| formula | space group | system | theory | remark | E_surf [J/m2] |
|---|---|---|---|---|---|
| Sr3Sc2Ge3O12 | Ia-3d | (110) surface | r2SCAN meta-GGA | may be polar | 1.80 |